DFT-HSE06 run on Ta2WAl3 (R-3m) finished: formation energy from the elements = -0.2 eV per atom
DFT-r2SCAN run on AlIn2P2Sb (P3m1, #156) finished: formation energy from the elements = -0.3 eV per atom
DFT-r2SCAN run on Au5Er (F-43m, #216) finished: formation energy from the elements = -0.4 eV per atom
rSCAN run on SnIn2Pt2 (P-3m1, #164) (remark: doubtful: it includes the strain energy of another functional's geometry) finished: formation energy from the elements = -0.5 eV per atom
rSCAN run on IrNbTaHf (F-43m, #216) finished: formation energy from the elements = -0.5 eV per atom
PET-OMAD-S+D3(BJ) (machine-learned potential) run on ordered MgTe0.5Se0.5 (P4/mmm, #123), 3 + 3 superlattice finished: formation energy from the elements = -1.0 eV per atom
RPA@r²SCAN run on HfGe (Fm-3m) finished: formation energy from the elements = -0.6 eV per atom
r²SCAN+rVV10 run on SrAu2GeSn (Imm2, #44) finished: formation energy from the elements = -0.5 eV per atom
DFT-PBEsol run on LaPtP (P-6m2) finished: formation energy from the elements = -1.4 eV per atom
MACE-MPA-0 (machine-learned potential) run on ordered CdS0.5Se0.25Te0.25 (I-42m, #121) finished: formation energy from the elements = -0.6 eV per atom
DFT-PBEsol run on InAgCl3Br (P1, #1) finished: formation energy from the elements = -0.8 eV per atom
DFT-r2SCAN run on LiTaOsSi (F-43m) finished: formation energy from the elements = -0.5 eV per atom